First-principles data

Q: What does r2SCAN+rVV10 give for PtPdSi (I-4m2, tetragonal)?
A: The energy of formation is -0.70 eV/atom.